Calculated properties

Compound & Space group & Theory & Average bond length from As to its 2 closest atoms [Å] \\
\hline
ordered Cs$_{1.5}$K$_{0.5}$AuAs & Pm, No. 6 & r2SCAN & 2.500 \\
ordered BaAs$_{2.25}$P$_{0.75}$ & P1, No. 1 & HSE06 & 2.386 \\